First-principles data

formula  symmetry  case  theory  remark  result
Zr15C10N2O3  P-1  two solute atoms far from each other  MS-PBEl  doubtful: it includes the strain energy of another functional's geometry  pair interaction energy (negative = attractive) -0.059 eV
K4LiCuAsSb  Cm  -  PBEsol+D3  -  ΔH_f -0.40 eV/atom
(100)-oriented TiCo2Al2 surface  I4mm  t_film = 11.2 Å  r²SCAN  -  work function Φ 3.82 eV
(11-20)-oriented VMo2CrN4 surface  P3m1  t_film = 4.2 Å  LDA  doubtful: it includes the strain energy of another functional's geometry  E_surf 3.17 J/m2
RhAl3  P6_3/mmc  -  GGA-PBEsol  -  elastic stiffness c33 312.9 GPa; elastic stiffness c44 52.83 GPa; Poisson's ratio (Voigt–Reuss–Hill average) 0.328; longitudinal wave speed c_L in a polycrystal 6.591 km s⁻¹; S-wave velocity of the polycrystalline material 3.337 km s⁻¹; θ_D^el 450.4 K
(110)-oriented FePt4 surface  I4/m  t_film = 4.3 Å  MEAM (force field)  -  E_surf 2.72 J/m2
(010)-oriented Ru5Pt2 surface  Immm  t_film = 9.5 Å  GGA-PBEsol  -  near-Fermi-level density of states (DOS, window half-width ≈ 0.2 eV) 1.269 states/eV per atom
Ti5Nb3C2N6  Pm  neutral carbon monovacancy (next to 4 Nb and 2 Ti), 32-atom host supercell  TASK  -  near-Fermi-level density of states (DOS, window half-width ≈ 0.4 eV) 0.383 states/eV per atom
(11-20)-oriented K3Cl2I surface  P-3m1  t_film = 11.4 Å  LDA  -  EA 2.08 eV
PdCu8  I4/mmm  -  r²SCAN  -  a-axis length 7.680 Å; c-axis lattice parameter 3.633 Å; ρ_calc 9.530 g/cm^3; average distance from each atom to its closest neighbor 2.512 Å; average bond length from Cu to its 12 closest atoms 2.559 Å
Au9CuIn2  P4/mmm  gold-site mercury (site 3 of 4), site fraction 1/18  r²SCAN  -  substitution energy E_sub 0.56 eV
ZnTe  R-3m  2D sheet, 1 layer thick  HSE06+D3  -  cleaving energy 0.21 J/m2